Simulation summary

Q: What does r2SCAN+rVV10 give for a-Se-Sn (13 at.% Sn, balance Se) (remark: a learned potential made the glass; its conductivities tend to be high)?
A: The glass-limit thermal conductivity at 300 K from Cahill's formula is 0.24 W m-1 K-1, the glass-limit thermal conductivity from Cahill's formula for T ≫ ΘD is 0.24 W m-1 K-1, the longitudinal sound velocity is 2.06 km/s and the shear wave velocity is 1.10 km/s.